Computed values

With r²SCAN, we obtain for Mo$_{2}$Pd$_{9}$Cu (P4/mmm, tetragonal) a net spin moment of 0.00 μB per atom. Calculations on MgNiVO(PO$_{4}$)$_{2}$ (Pnma, orthorhombic) with r2SCAN+U yield a net spin moment of 0.00 μB per atom. With r²SCAN, we obtain for CrCo2Ir (P4/mmm) a net spin moment of 0.19 μB per atom. With r²SCAN, we obtain for ordered YTa$_{0.5}$Nb$_{0.5}$Ge (P$\bar{4}$m2, tetragonal) a net spin moment of 0.23 μB per atom. With r2SCAN+U+rVV10, we obtain for CsYNiCl$_{6}$ (P312, trigonal) a net spin moment of 0.22 μB per atom. With r²SCAN, we obtain for ScTi$_{2}$ZnN (P4/mmm, tetragonal) a net spin moment of 0.00 μB per atom. With r²SCAN, we obtain for Sr$_{2}$HgIrO$_{6}$ (R$\bar{3}$, rhombohedral) a net spin moment of 0.00 μB per atom. With r²SCAN, we obtain for MnCoSn$_{4}$ (I4/m, tetragonal) a net spin moment of 0.17 μB per atom. Calculations on cerium ruthenium germanide (CeRu2Ge2) (#139) with r²SCAN yield a net spin moment of 0.19 μB per atom. As measured, it has a saturation moment per atom of 0.43 μB. Calculations on HfFeCo2B (P4/mmm) with r²SCAN yield a net spin moment of 0.28 μB per atom. With r2SCAN+U, we obtain for Sr3Ti2O6 (Immm) a net spin moment of 0.00 μB per atom. With r2SCAN+rVV10, we obtain for Y$_{6}$FeBr$_{10}$ (P$\bar{1}$, triclinic) a net spin moment of 0.12 μB per atom.